Simulation summary

Within r2SCAN, V_O + 2 H near the a-HfO₂/a-SiO₂ interface (2.7 Å deep in a-HfO₂, measured from interface 1) (remark: one site in one model; a metastable level in HSE06; the glass itself may hold the carrier; the same calculation in HSE06 missed its lab check) is found to have a transition level above valence band of amorphous HfO2 (+2/+1) of 3.88 eV, a transition level above valence band of amorphous HfO2 (0/-1) of 4.29 eV and a transition level above valence band of amorphous HfO2 (-1/-2) of 3.85 eV.